First-principles data

Formula, Symmetry, Case, Functional, Remark, Result
Pb4FeTaO8, No. 65, -, SevenNet-l3i5 (machine-learned potential), without LO-TO splitting, ω_max(Γ) 776 1/cm
MgSi2, No. 164, -, PBE, -, frequency of the lowest Γ-point optical mode (negative values denote imaginary frequencies) 115.6 1/cm
GaAl5As6, Pmm2, "+3% biaxial strain in the (001) plane, other dimensions held", HSE06@PBE, -, calculated electronic band gap 1.60 eV
Mg4S3Te, No. 6, +2.25% axial strain in the [010] direction, r²SCAN, -, effective mass of electrons 0.26 m_e
Zn2SSe, No. 156, "+3% biaxial strain in (0001), no Poisson relaxation", AM05, -, directional harmonic mean hole mass ⟨1/mh*⟩⁻¹ 0.354 m_e
Li2CaGeO4 (lithium calcium germanate), No. 121, "(001) biaxial strain, ε = -1%", PBEsol, -, total (electronic + ionic) dielectric constant 9.6
Ge7Si3, No. 160, -, PBEsol, doubtful: the gap is so narrow that the bands may be inverted, directional harmonic mean hole mass ⟨1/mh*⟩⁻¹ 0.064 m_e
MgSn3O4, No. 99, 2 GPa, MACE-MPA-0+D3(BJ) (machine-learned potential), -, volume per atom 16.4 Å³ per atom